* Ru<sub>3</sub>Al<sub>2</sub>Si (space group P4/mmm): SevenNet-0 (machine-learned potential) lowest optical phonon at the zone centre (negative if imaginary) 85.84 cm⁻¹